Relaxed structures from a DFT study of Ti(NMe2)4 adsorbed on Ge(100)-(2×1), with one H on each dimer atom

They can include metastable forms and reference structures, such as a clean host or a free molecule. Learned potentials proposed many of the starting structures, and made any amorphous part.

A slab (C8Ge56H48N4Ti), relaxed in r2SCAN+rVV10 with the first 32 atoms held:
117
Lattice="11.3135 0 0 0 11.3135 0 0 0 35" pbc="T T F"
H 3.677 0.849 5.007
H 9.331 0.846 5
H 4.808 1.98 5.007
H 10.467 1.982 5
H 0.846 3.674 5
H 6.505 3.677 5.007
H 1.982 4.811 5
H 7.637 4.808 5.007
H 3.674 6.503 5
H 9.334 6.505 5.007
H 4.811 7.639 5
H 10.465 7.637 5.007
H 0.849 9.334 5.007
H 6.503 9.331 5
H 1.98 10.465 5.007
H 7.639 10.467 5
Ge 2.828 0 5.937
Ge 8.485 0 5.937
Ge 0 2.828 5.937
Ge 5.657 2.828 5.937
Ge 2.828 5.657 5.937
Ge 8.485 5.657 5.937
Ge 0 8.485 5.937
Ge 5.657 8.485 5.937
Ge 1.414 1.414 7.352
Ge 7.071 1.414 7.352
Ge 4.243 4.243 7.352
Ge 9.899 4.243 7.352
Ge 1.414 7.071 7.352
Ge 7.071 7.071 7.352
Ge 4.243 9.899 7.352
Ge 9.899 9.899 7.352
Ge 11.289 0.025 8.756
Ge 8.507 2.808 8.76
Ge 2.805 2.851 8.756
Ge 0.021 5.635 8.759
Ge 5.638 5.677 8.758
Ge 2.852 8.463 8.758
Ge 8.463 8.507 8.758
Ge 5.679 11.291 8.758
Ge 4.241 1.415 10.079
Ge 7.073 4.244 10.09
Ge 9.897 7.07 10.085
Ge 1.412 9.903 10.077
Ge 9.899 1.417 10.256
Ge 1.411 4.24 10.253
Ge 4.247 7.069 10.252
Ge 7.074 9.9 10.254
Ge 2.825 0.002 11.439
Ge 5.654 2.825 11.443
Ge 11.312 8.492 11.437
Ge 8.488 5.658 11.456
Ge 8.486 0.003 11.716
Ge 11.311 2.83 11.722
Ge 2.829 5.653 11.706
Ge 5.663 8.483 11.711
Ge 1.498 1.33 13.006
Ge 6.991 1.503 13.003
Ge 4.322 4.157 12.998
Ge 9.816 4.325 13.02
Ge 7.155 6.991 13.015
Ge 1.335 7.156 12.982
Ge 9.984 9.82 13.002
Ge 4.161 9.981 12.986
Ge 5.127 0.523 14.249
Ge 2.306 9.009 14.246
Ge 3.363 2.293 14.264
Ge 7.947 3.36 14.274
Ge 6.181 5.121 14.259
Ge 10.798 6.199 14.256
Ge 9.025 7.962 14.268
Ge 0.542 10.771 14.258
H 5.495 0.11 15.684
H 2.982 2.671 15.708
H 8.276 2.988 15.73
H 5.787 5.488 15.701
H 11.229 5.846 15.689
H 8.658 8.354 15.711
H 2.685 8.629 15.689
H 0.181 11.125 15.71
H 8.777 0.613 15.833
H 10.618 2.284 16.443
H 8.384 5.776 16.481
C 8.59 0.506 16.917
H 5.897 2.863 17.017
H 9.646 4.666 17.032
H 7.528 0.299 17.057
H 9.163 10.941 17.25
C 8.878 5.359 17.378
H 4.851 1.534 17.539
C 10.37 2.019 17.485
N 8.97 1.691 17.641
H 11.017 1.176 17.771
C 5.333 2.466 17.87
H 6.371 6.078 17.888
H 9.382 6.202 17.878
H 10.644 2.871 18.119
H 4.532 3.187 18.101
N 7.936 4.701 18.243
C 6.915 5.607 18.721
Ti 7.993 2.86 18.807
N 6.203 2.241 19.005
H 6.187 5.078 19.341
H 7.346 6.422 19.324
H 5.042 0.727 19.901
C 5.502 1.697 20.142
H 9.526 0.817 20.262
H 4.691 2.364 20.474
N 8.79 2.76 20.542
H 6.189 1.555 20.976
C 9.519 1.605 21.018
H 8.229 4.692 21.131
H 10.562 1.857 21.261
C 8.785 3.833 21.509
H 9.806 4.17 21.746
H 9.066 1.195 21.933
H 8.321 3.517 22.455

A slab (C8Ge56H48N4Ti), relaxed in r2SCAN+rVV10 with the first 32 atoms held:
117
Lattice="11.3135 0 0 0 11.3135 0 0 0 35" pbc="T T F"
H 3.677 0.849 5.007
H 9.331 0.846 5
H 4.808 1.98 5.007
H 10.467 1.982 5
H 0.846 3.674 5
H 6.505 3.677 5.007
H 1.982 4.811 5
H 7.637 4.808 5.007
H 3.674 6.503 5
H 9.334 6.505 5.007
H 4.811 7.639 5
H 10.465 7.637 5.007
H 0.849 9.334 5.007
H 6.503 9.331 5
H 1.98 10.465 5.007
H 7.639 10.467 5
Ge 2.828 0 5.937
Ge 8.485 0 5.937
Ge 0 2.828 5.937
Ge 5.657 2.828 5.937
Ge 2.828 5.657 5.937
Ge 8.485 5.657 5.937
Ge 0 8.485 5.937
Ge 5.657 8.485 5.937
Ge 1.414 1.414 7.352
Ge 7.071 1.414 7.352
Ge 4.243 4.243 7.352
Ge 9.899 4.243 7.352
Ge 1.414 7.071 7.352
Ge 7.071 7.071 7.352
Ge 4.243 9.899 7.352
Ge 9.899 9.899 7.352
Ge 11.292 0.022 8.759
Ge 8.508 2.805 8.758
Ge 2.804 2.852 8.757
Ge 0.021 5.636 8.758
Ge 5.636 5.679 8.759
Ge 2.848 8.463 8.758
Ge 8.464 8.505 8.759
Ge 5.681 11.291 8.756
Ge 4.243 1.414 10.075
Ge 7.075 4.242 10.083
Ge 9.899 7.069 10.088
Ge 1.412 9.899 10.086
Ge 9.902 1.416 10.257
Ge 1.409 4.243 10.254
Ge 4.24 7.07 10.252
Ge 7.075 9.901 10.252
Ge 2.834 0 11.439
Ge 5.653 2.83 11.436
Ge 8.492 5.648 11.452
Ge 11.308 8.488 11.451
Ge 8.489 0.001 11.714
Ge -0.001 2.831 11.723
Ge 2.821 5.658 11.711
Ge 5.658 8.486 11.704
Ge 1.502 1.329 12.995
Ge 6.985 1.498 12.99
Ge 4.318 4.159 12.993
Ge 9.817 4.323 13.03
Ge 7.152 6.99 12.99
Ge 1.328 7.156 13.005
Ge 9.985 9.825 13.017
Ge 4.165 9.979 12.995
Ge 6.173 5.136 14.247
Ge 5.133 0.526 14.253
Ge 3.368 2.29 14.252
Ge 7.925 3.364 14.259
Ge 10.781 6.2 14.277
Ge 9.004 7.956 14.262
Ge 2.302 9.019 14.254
Ge 0.546 10.791 14.263
H 5.521 0.152 15.695
H 3.002 2.663 15.697
H 0.289 2.95 15.701
H 8.236 2.982 15.714
H 5.797 5.511 15.692
H 11.164 5.846 15.725
H 8.598 8.312 15.703
H 2.689 8.636 15.693
H 0.225 11.184 15.715
H 10.337 1.856 16.286
H 11.072 8.961 16.515
C 11 2.671 16.585
H 9.224 10.767 16.595
H 10.373 3.544 16.827
H 2.61 0.325 16.9
H 2.013 3.719 17.278
C 11.233 9.176 17.586
H 3.61 10.371 17.628
N 0.517 2.283 17.693
C 9.465 10.811 17.67
C 3.174 0.054 17.798
H 0.974 9.008 17.808
H 4.009 0.766 17.893
N 10.86 10.524 17.921
H 9.205 0.502 18.024
C 1.394 3.355 18.112
H 10.634 8.44 18.145
H 8.805 10.098 18.185
H 0.827 4.22 18.493
Ti 0.516 0.652 18.719
H 2.071 3.019 18.904
N 2.316 0.066 18.965
H 3.44 9.996 20.093
C 3.02 11.01 20.169
H 3.862 0.377 20.371
N 11.094 0.931 20.463
H 0.236 2.977 20.573
H 10.46 10.256 20.674
H 2.346 11.038 21.025
C 11.066 2.196 21.161
C 10.446 11.198 21.224
H 9.398 0.138 21.446
H 10.034 2.521 21.365
H 0.27 2.131 22.13
H 10.948 11.037 22.19

A slab (C8Ge56H48N4Ti), relaxed in r2SCAN+rVV10 with the first 32 atoms held:
117
Lattice="11.3135 0 0 0 11.3135 0 0 0 35" pbc="T T F"
H 3.677 0.849 5.007
H 9.331 0.846 5
H 4.808 1.98 5.007
H 10.467 1.982 5
H 0.846 3.674 5
H 6.505 3.677 5.007
H 1.982 4.811 5
H 7.637 4.808 5.007
H 3.674 6.503 5
H 9.334 6.505 5.007
H 4.811 7.639 5
H 10.465 7.637 5.007
H 0.849 9.334 5.007
H 6.503 9.331 5
H 1.98 10.465 5.007
H 7.639 10.467 5
Ge 2.828 0 5.937
Ge 8.485 0 5.937
Ge 0 2.828 5.937
Ge 5.657 2.828 5.937
Ge 2.828 5.657 5.937
Ge 8.485 5.657 5.937
Ge 0 8.485 5.937
Ge 5.657 8.485 5.937
Ge 1.414 1.414 7.352
Ge 7.071 1.414 7.352
Ge 4.243 4.243 7.352
Ge 9.899 4.243 7.352
Ge 1.414 7.071 7.352
Ge 7.071 7.071 7.352
Ge 4.243 9.899 7.352
Ge 9.899 9.899 7.352
Ge 11.292 0.021 8.758
Ge 8.505 2.808 8.757
Ge 2.805 2.851 8.757
Ge 0.022 5.635 8.758
Ge 5.635 5.681 8.759
Ge 2.853 8.46 8.757
Ge 8.463 8.505 8.759
Ge 5.679 11.289 8.757
Ge 4.242 1.413 10.078
Ge 7.071 4.246 10.086
Ge 9.899 7.069 10.086
Ge 1.416 9.895 10.08
Ge 9.896 1.414 10.249
Ge 1.417 4.247 10.254
Ge 4.245 7.073 10.259
Ge 7.067 9.893 10.255
Ge 5.651 2.83 11.438
Ge 0.005 8.482 11.444
Ge 2.832 11.308 11.438
Ge 8.485 5.658 11.453
Ge 11.311 2.832 11.703
Ge 2.833 5.66 11.719
Ge 5.658 8.482 11.729
Ge 8.48 11.31 11.705
Ge 1.492 1.332 12.978
Ge 6.985 1.496 12.986
Ge 4.331 4.163 13.006
Ge 9.821 4.322 13.004
Ge 7.153 6.979 13.022
Ge 1.336 7.155 13.01
Ge 9.978 9.816 12.99
Ge 4.16 9.987 13.014
Ge 3.344 2.296 14.242
Ge 0.517 10.798 14.245
Ge 5.121 0.551 14.257
Ge 7.959 3.342 14.253
Ge 6.196 5.108 14.281
Ge 10.789 6.183 14.266
Ge 9.03 7.952 14.259
Ge 2.279 9.038 14.26
H 5.497 0.223 15.71
H 2.941 2.638 15.686
H 8.345 2.923 15.682
H 5.82 5.473 15.73
H 11.162 5.81 15.712
H 8.689 8.345 15.705
H 2.63 8.696 15.717
H 0.142 11.18 15.688
H 3.371 5.109 15.827
H 5.083 8.968 15.821
H 6.315 7.772 16.254
H 3.093 6.717 16.524
C 5.794 8.667 16.606
H 6.539 9.474 16.696
C 3.196 5.659 16.766
H 8.489 5.369 16.893
H 2.237 5.299 17.169
H 4.78 3.457 17.275
H 7.217 4.327 17.549
N 4.269 5.469 17.706
H 3.69 9.943 17.677
C 7.945 5.095 17.815
H 8.862 7.574 17.906
N 5.123 8.408 17.861
C 4.445 4.092 18.111
N 7.299 6.239 18.405
C 4.453 9.574 18.379
H 3.512 3.659 18.502
H 8.682 4.643 18.496
H 5.158 10.404 18.548
Ti 5.437 6.678 18.608
C 8.249 7.269 18.768
H 5.2 4.016 18.903
H 7.735 8.161 19.139
H 3.965 9.341 19.326
H 8.939 6.928 19.556
H 2.904 6.374 20.024
N 4.92 6.761 20.449
C 3.555 6.554 20.881
H 6.84 7.108 21.223
H 3.169 7.431 21.423
H 3.473 5.694 21.562
C 5.812 6.977 21.565
H 5.529 7.871 22.14
H 5.798 6.126 22.262

A slab (C8Ge56H48N4Ti), relaxed in r2SCAN+rVV10 with the first 32 atoms held:
117
Lattice="11.3135 0 0 0 11.3135 0 0 0 35" pbc="T T F"
H 3.677 0.849 5.007
H 9.331 0.846 5
H 4.808 1.98 5.007
H 10.467 1.982 5
H 0.846 3.674 5
H 6.505 3.677 5.007
H 1.982 4.811 5
H 7.637 4.808 5.007
H 3.674 6.503 5
H 9.334 6.505 5.007
H 4.811 7.639 5
H 10.465 7.637 5.007
H 0.849 9.334 5.007
H 6.503 9.331 5
H 1.98 10.465 5.007
H 7.639 10.467 5
Ge 2.828 0 5.937
Ge 8.485 0 5.937
Ge 0 2.828 5.937
Ge 5.657 2.828 5.937
Ge 2.828 5.657 5.937
Ge 8.485 5.657 5.937
Ge 0 8.485 5.937
Ge 5.657 8.485 5.937
Ge 1.414 1.414 7.352
Ge 7.071 1.414 7.352
Ge 4.243 4.243 7.352
Ge 9.899 4.243 7.352
Ge 1.414 7.071 7.352
Ge 7.071 7.071 7.352
Ge 4.243 9.899 7.352
Ge 9.899 9.899 7.352
Ge 11.294 0.02 8.757
Ge 8.505 2.808 8.757
Ge 2.808 2.85 8.758
Ge 0.025 5.635 8.757
Ge 5.633 5.681 8.758
Ge 2.852 8.461 8.759
Ge 8.459 8.508 8.757
Ge 5.676 11.292 8.759
Ge 4.241 1.414 10.088
Ge 7.067 4.244 10.082
Ge 9.898 7.071 10.076
Ge 1.418 9.898 10.084
Ge 9.899 1.413 10.247
Ge 1.423 4.25 10.254
Ge 4.242 7.071 10.26
Ge 7.06 9.893 10.254
Ge 5.649 2.837 11.448
Ge 8.485 5.659 11.437
Ge 11.31 8.485 11.438
Ge 2.835 11.305 11.451
Ge 0.006 2.832 11.696
Ge 2.834 5.661 11.73
Ge 5.65 8.481 11.731
Ge 8.477 11.31 11.696
Ge 1.496 1.34 12.984
Ge 6.988 1.492 12.982
Ge 4.335 4.168 13.031
Ge 9.825 4.322 12.98
Ge 7.157 6.98 13.007
Ge 1.325 7.162 13.006
Ge 9.969 9.819 12.984
Ge 4.154 9.977 13.034
Ge 7.98 3.335 14.238
Ge 10.775 6.182 14.249
Ge 0.499 10.811 14.238
Ge 5.134 0.541 14.261
Ge 3.357 2.288 14.258
Ge 6.23 5.107 14.277
Ge 9.025 7.951 14.25
Ge 2.248 9.046 14.268
H 5.528 0.211 15.711
H 2.963 2.614 15.707
H 8.374 2.936 15.671
H 5.917 5.476 15.739
H 11.118 5.798 15.698
H 2.4 6.29 15.704
H 8.673 8.325 15.7
H 6.276 8.459 15.737
H 2.543 8.695 15.734
H 0.119 11.189 15.681
H 4.685 7.681 15.793
H 3.775 5.247 16.105
C 5.356 8.353 16.335
H 4.878 9.345 16.364
H 2.13 4.723 16.485
C 2.8 5.596 16.46
H 5.484 3.139 16.972
H 7.56 4.498 17.372
H 1.127 7.333 17.644
N 5.634 7.851 17.656
N 2.913 6.213 17.759
H 7.572 8.678 17.818
H 4.061 3.477 17.98
C 5.153 3.469 17.974
N 5.679 4.77 18.307
C 7.125 4.783 18.343
C 1.631 6.602 18.295
C 6.605 8.67 18.345
H 0.958 5.736 18.387
H 6.273 9.718 18.419
Ti 4.675 6.394 18.482
H 7.497 5.778 18.595
H 5.49 2.703 18.688
H 7.51 4.076 19.093
H 1.746 7.046 19.284
H 6.776 8.298 19.357
H 3.733 8.631 19.754
N 4.59 6.803 20.337
C 4.035 8.099 20.663
H 5.465 5.119 21.201
H 4.765 8.733 21.189
H 3.149 8.012 21.31
C 5.049 6.081 21.498
H 5.824 6.643 22.041
H 4.228 5.898 22.207
